DFT results

Task: estimate the Stillinger-Weber (force field) result for Hg5SSe4 (R3m, No. 160).
Answer: bulk modulus 55 GPa

Q: What does PET-OMAD-S (machine-learned potential) give for WVGeSi3 (Cm)?
A: The bulk modulus is 187 GPa.

Q: What does hybrid DFT (HSE06) give for SrMgAu2Zn2 (P-3m1)?
A: The bulk modulus is 59 GPa.

Q: What does DFT (PBEsol) give for In2TiHf5 (C222, No. 21)?
A: The bulk modulus is 113 GPa.

Q: What does DFT-LDA give for Ge3S2Se4 (P-3m1, No. 164)?
A: The bulk modulus is 42 GPa.

Task: estimate the DFT (PBEsol) result for ZnSc2 (Cmcm, No. 63).
Answer: bulk modulus 70 GPa

Task: estimate the DFT (PBEsol) result for TaGaO4 (F-43m, No. 216).
Answer: bulk modulus 94 GPa

Q: What does PET-OMAD-S (machine-learned potential) give for Ag2HgGeSe4 (I-42m)?
A: The bulk modulus is 53 GPa.